MgPd3Ag2 (P-3m1)
functional: EAM (force field)
volume: 16.7 Å³/atom

Au₅Cu (P4/mmm)
functional: r2SCAN
density: 17.55 g/cm³
mean distance to the nearest neighbour: 2.780 Å
lattice constant a: 2.881 Å
lattice constant c: 11.95 Å
mean distance from the Au site to its 12 nearest neighbours: 2.885 Å

Ta₂NbSi (Ama2)
functional: r2SCAN+D3(BJ)-ATM+SOC
remark: doubtful: the cell and its end members may not have kept one structure
energy of mixing from Nb3Si and Ta3Si in the Pm-3n structure: 2.932 meV/atom

Mg₂Cd₂HgSeTe₄ (Cm)
functional: SCAN+rVV10
calculated smallest direct gap: 1.111 eV

CsRb₂WO₃F₃ (R3)
functional: PET-OMat-S (machine-learned potential)
bulk modulus: 30 GPa

Cu₂NiSiO₄ (P2/m)
functional: AM05+U
net moment: 0.25 μB/atom

AgHg₂GaO₄ (I-42m)
functional: vdW-DF-cx
remark: doubtful: it relaxed to a cell whose proportions differ from the given one's by over 8%
energy of formation: -0.85 eV/atom

Na₂CdSiSe₂Te₂ (C2), at the lattice parameters of Ag₂CdSiSe₂Te₂
functional: HISS+SOC
calculated band gap: 2.34 eV

ordered Cd₀.₈Zn₀.₂Te (R3m)
functional: WC
hole mass (harmonic mean over directions): 0.165 m_e

NiCuIn₄ (P4/mmm)
functional: r2SCAN
volume: 20.1 Å³/atom

MgB₂C₂ (Pnnm)
functional: PBEsol
lowest optical phonon at the zone centre (negative if imaginary): 146.1 cm⁻¹
mean lattice thermal conductivity at 300 K: 46.23 W/(m K)
mean lattice thermal conductivity at 300 K with a single isotope of each element: 52.15 W/(m K)

Ru₄Hf₃Si (Im-3m)
functional: PET-OMAD-S (machine-learned potential)
volume: 15.4 Å³/atom